First-principles data

Task: estimate the DFT-HSE06 result for N_O + H near the interface of amorphous HfO2 on amorphous In2O3 (at a depth of 5.5 Å in amorphous In2O3 from interface 1) (remark: one site in one model; a metastable level; the glass itself may hold the carrier; the passivant doesn't stay bonded at the defect; includes a wider rearrangement of the stack; this method missed its lab check).
Answer: +2/+1 trap level above the valence band edge of amorphous In2O3 1.56 eV